DFT results

* tetragonal B2 Cu1 La2 N2 Rh1 in P-4m2, #115: HSE06 K0 153 GPa
* triclinic C₂₀H₈Cl₂Mn₂O₈S₂ in P-1, #2: r2SCAN+rVV10 K0 13 GPa
* orthorhombic N1 Si1 in Pnnm, #58, under an applied pressure of 8 GPa: GGA-PBEsol K0 116 GPa
* cubic Ti-Nb-Co compound TiNbCo₆ in Fm-3m, #225: GGA-PBEsol K0 251 GPa
* cubic Ca₆Y₂O (calcium yttrium oxide) in Fm-3m, #225: PET-OMat-S (machine-learned potential) K0 23 GPa
* monoclinic Li-Au-Zn compound Li₃AuZn in C2/c, #15: PET-OMat-S (machine-learned potential) K0 39 GPa
* PdAgF4 in C2/m: HSE06 K0 50 GPa
* Cr5Ni3 in Cmmm: MEAM (force field) (remark: doubtful: it relaxed to a cell whose proportions differ from the given one's by over 8%) K0 189 GPa
* Cu2SiSe3 in Cc: r²SCAN K0 72 GPa
* orthorhombic SrCaCuP₂ (strontium calcium copper phosphide) in Cmc2₁, #36: PET-MAD-S 1.6 (machine-learned potential) K0 56 GPa
* orthorhombic MoAs (molybdenum arsenide) in Cmcm, #63, at the lattice parameters of NbAs: GGA-PBEsol K0 134 GPa
* orthorhombic Zr₂WRu₃Si₃ (zirconium tungsten ruthenium silicide) in Amm2, #38: MACE-MPA-0 (machine-learned potential) K0 227 GPa
* tetragonal Ta-Cr-Ru compound Ta₂CrRu in P4/mmm, #123: GGA-PBEsol K0 262 GPa
* Cs2MgGe in Cmcm: r²SCAN K0 13 GPa
* 6H-SiC in P63mc: r²SCAN K0 228 GPa; vs experiment: bulk modulus 216.5 GPa (6H, ultrasonic)
* monoclinic W-Ni compound WNi₂ in C2/m, #12: HSE06 K0 267 GPa
* tetragonal Mn1 Si1 Te4 Tl2 in I-42m, #121: GGA-PBEsol K0 28 GPa
* orthorhombic CaAuO₂ (calcium gold oxide) in Cmmm, #65: GAM K0 92 GPa
* tetragonal Zr-Cu-In compound Zr₄CuIn₃ in P4/mmm, #123, at the lattice parameters of Zr₄AuIn₃: SevenNet-0 (machine-learned potential) K0 91 GPa
* YAgCuGa in F-43m: PET-OMat-S (machine-learned potential) K0 82 GPa
* K2BaPtO4 in I-4m2: SevenNet-0 (machine-learned potential) K0 55 GPa
* Au8Zn2Mg in C2/m, on the lattice of Au8Zn2Ga: PET-MAD-S 1.6 (machine-learned potential) K0 82 GPa
* Cs3K2AuP2 in R-3m: PET-OMat-S (machine-learned potential) K0 17 GPa
* Co2B3 in P63/mmc: PET-OMat-S (machine-learned potential) K0 261 GPa